With r2SCAN meta-GGA, we obtain for CaO₆Ta₂ (C2/m) an E_form of -3.27 eV per atom. Calculations on Fe₂TaTi₅ (P4̄m2) with DFT (PBEsol) yield a cell length a of 4.805 Å, a unit cell dimension c of 5.038 Å, a volumetric mass density of 7.596 g/cm3 and a ⟨dNN⟩ of 2.500 Å. With MACE-MPA-0 (machine-learned potential), we obtain for AlO₄W (Cmmm) ((001)-plane biaxial strain: +1.5%) (remark: doubtful: it relaxed to a cell whose proportions differ from the given one's by over 8%) an elastic strain energy of 5.156 meV atom⁻¹ and a half-trace of the in-plane stress tensor (compression negative) of 5.064 GPa. Calculations on HgS₃TeZn₃ (R3m) ((0001)-plane biaxial strain: +0.8%) with DFT-LDA yield a theoretical band-gap energy of 0.00 eV. Calculations on Ca₃CdO (Pm3̄m) with r2SCAN meta-GGA yield a volumetric mass density of 3.575 g/cm3, a ⟨dNN⟩ of 2.637 Å, a cell length a of 4.870 Å and a Cd-site bond length averaged over the 12 nearest neighbours of 3.444 Å. Calculations on Al₃Ga₂InP₆ (R3) (lattice fixed to that of InGa₂Al₃As₆) with r2SCAN meta-GGA yield a G_VRH of 45.30 GPa, a VRH Young's modulus of 104.8 GPa, an elastic modulus C11 of 117.0 GPa, an elastic modulus C12 of 23.97 GPa and an elastic modulus C13 of 11.91 GPa. With LDA+SOC, we obtain for MnAu3 (Pm-3m) (remark: not the ground state) a D(E) averaged from about 0.2 eV below to about 0.2 eV above EF of 0.737 states/eV per atom, a maximum local spin moment of 3.948 μ_B and a maximum magnitude of the site-projected orbital moment of 0.026 μ_B. Calculations on CoCuH₆K₂ (P3̄m1) with PBEsol+DMFT yield a largest long-lived d-shell local moment in the paramagnetic state of 0.042 μ_B and a maximum instantaneous local moment of a d shell of 1.206 μ_B. With PET-OMat-S+D3(BJ) (machine-learned potential), we obtain for Bi₄SSeTe₄ (P2/m) (-0.75% strain applied along the [010] axis) an atomic volume of 31.1 Å3/atom. Calculations on Hf₂S₆Se₄Sn₃ (P3m1) (pressurized to 3 GPa) with r2SCANh yield a theoretical direct gap Eg,dir of 1.977 eV. Calculations on Br₃HSn (P6₃) with MACE-MPA-0+D3(BJ) (machine-learned potential) yield an atomic volume of 32.3 Å3/atom. Calculations on C₄Ca₃Co (C2/m) with r2SCAN+rVV10 yield an E_form of -0.19 eV per atom. With PET-OMat-S (machine-learned potential), we obtain for Ni₅Pd₅Ta₂ (Pmmm) an atomic volume of 13.8 Å3/atom. Calculations on SnTe₈TiZr₂ (C2/m) (+3% biaxial strain parallel to (001), zero out-of-plane strain) with r2SCAN+D3(BJ) yield a ⟨dNN⟩ of 2.865 Å, a smallest first-neighbour distance of titanium of 2.807 Å and a longest center-to-vertex distance in the Ti coordination polyhedron of 2.863 Å. With DFT (PBEsol), we obtain for O₇Y₅ (C2/m) (+4.5% strain applied along the [010] axis) an atomic volume of 13.7 Å3/atom. With DFT (PBEsol), we obtain for LaZn₄ (Cmcm) (strained +5.4% in shear between [001] and [100]) a D(E) averaged from about 0.2 eV below to about 0.2 eV above EF of 0.627 states/eV per atom, an elastic strain energy of 8.519 meV atom⁻¹ and a shear stress component of 2.599 GPa. With DFT (PBEsol), we obtain for GaMn₂O₆V (R3) ((0001)-plane biaxial strain: -1.6%) a D(E) averaged from about 0.2 eV below to about 0.2 eV above EF of 0.426 states/eV per atom, a spin polarization ratio near the Fermi energy of 93.89 %, a maximum local spin moment of 3.475 μ_B, an elastic strain energy of 6.353 meV atom⁻¹ and a half-trace of the in-plane stress tensor (compression negative) of -5.907 GPa. With MS2, we obtain for HfN₃NbTa (P3m1) an E_form of -1.24 eV per atom. Calculations on AsC₂InTa₄ (P6̄m2) with r2SCAN meta-GGA yield an E_form of -0.58 eV per atom. Calculations on GaGeLiO₄ (I4̄) with HSE06 hybrid DFT (remark: doubtful) yield an orientationally averaged effective hole mass (harmonic average) of 4.938 mₑ. Calculations on InSr (R3̄m) (initial space group R3̄m) with r2SCAN+D3(BJ)-ATM yield a D(E) averaged from about 0.2 eV below to about 0.2 eV above EF of 0.221 states/eV per atom and an average band velocity magnitude at EF of 2.956 10⁵ m/s. With DFT-LDA, we obtain for Cr3Fe (Pm-3n) (remark: doubtful) an E_form of -0.03 eV per atom. With r2SCAN meta-GGA, we obtain for Hg₃Se₅Sn₂ (I4/mmm) (lattice fixed to that of Pb₃Sn₂Se₅) a ⟨dNN⟩ of 2.906 Å and a Hg-site bond length averaged over the 6 nearest neighbours of 3.046 Å. Calculations on C₂Ca (I4/mmm) ((110)-plane biaxial strain: -2.4%) with PET-OMAD-S (machine-learned potential) yield an elastic strain energy of 11.69 meV atom⁻¹ and a half-trace of the in-plane stress tensor (compression negative) of -5.454 GPa.